Calculations on the (100) facet of calcium lanthanum sulfide (CaLa2S4) (space group I-42d) with r2SCAN yield a surface formation energy of 0.68 J m-2. Calculations on the (101) surface of calcium-ferrite-type CaGa2O4 (space group Pnma) with r2SCAN yield a surface formation energy of 1.37 J m-2. Calculations on the (10-10) surface of ThFeCo4 (space group P-6m2) with r2SCAN yield a surface formation energy of 1.83 J m-2. Calculations on an In2Te2S(11-20) slab (space group R3m) with r2SCAN+rVV10 yield a surface formation energy of 0.28 J m-2. With r2SCAN, we obtain for a Mg3MoN4(101) slab (space group I-42m) a surface formation energy of 1.86 J m-2. With r2SCAN, we obtain for the (0001) surface of MgMnTi2O6 (space group R3) a surface formation energy of 1.05 J m-2. Calculations on a cubic indium(III) arsenide(311) slab (space group F-43m) with r2SCAN+rVV10 yield a surface formation energy of 0.85 J m-2. In experiments on InAs (F-43m), the surface energy is 0.43 J/m² (single crystal, (110) face, indentation). With r2SCAN, we obtain for an ordered Ge0.125Si0.875(11-20) slab (space group R3m) a surface formation energy of 1.67 J m-2. With r2SCAN+rVV10, we obtain for an Al5As3Se3(132) slab (space group Pmm2) a surface formation energy of 0.85 J m-2. Calculations on a Nb2SbO6F(110) slab (space group Imma) with r2SCAN (remark: perhaps lowered by a distortion) yield a surface formation energy of 0.78 J m-2. Calculations on the (021) surface of Pd2PtCu (space group Cmmm) with r2SCAN yield a surface formation energy of 1.64 J m-2. Calculations on the (100) facet of barium yttrium tantalate (Ba2YTaO6) (space group I4/m) with r2SCAN yield a surface formation energy of 1.24 J m-2. With r2SCAN, we obtain for a CuMg3O4(100) slab (space group Pm-3m) a surface formation energy of 0.99 J m-2. Calculations on the (20-1) surface of Bi3SbS6 (space group P21/m) with r2SCAN+rVV10 yield a surface formation energy of 0.36 J m-2. Calculations on an AgAlGeTe4(101) slab (space group I-4) with r2SCAN (remark: may be polar) yield a surface formation energy of 0.43 J m-2. Calculations on the (150) surface of CaGa (space group Cmcm) with r2SCAN yield a surface formation energy of 0.75 J m-2.